Simulation summary

crystal & symmetry & case & theory & remark & ΔEf [eV] \\
\hline
TaMoS4 & R3m & neutral S vacancy (site 2 of 4), 24-atom cell, from the pure elements & r2SCAN+D3(BJ)-ATM+SOC & - & 3.00 \\
intermetallic CrCoAl₅ & #123 & V(Co)[0], 28 atoms per supercell, pure elements as reference & r2SCAN & - & 1.73 \\
NaCaLuH6 & P-6 & neutral Na-on-Lu antisite, 54-atom cell, from the pure elements & MACE-MPA-0 (machine-learned potential) & - & 3.28 \\
Y₃Si₂ (yttrium silicide) & #127 & V(Y)[0] (6-fold site), 30-atom supercell, Y-rich conditions & HSE06 & doubtful: it includes the strain energy of another functional's geometry & 2.83 \\
B3 LiCl & - & V(Cl)[0], 54-atom supercell, Cl-rich conditions & HSE06 & doubtful: it includes the strain energy of another functional's geometry & 4.85 \\
OsRb₂F₂Cl₄ & #12 & Os(Rb)[0], 36 atoms per supercell, pure elements as reference & SevenNet-0 (machine-learned potential) & - & 5.76 \\
Fr₂AlSb₂ (francium aluminum antimonide) & #15 & V(Al)[0], 30 atoms per supercell, pure elements as reference & PET-MAD-S 1.6 (machine-learned potential) & - & 1.55 \\
Ca2CoNiN2 & Pmmm & neutral He interstitial, 24-atom cell, from the pure elements & r2SCAN & - & 1.94 \\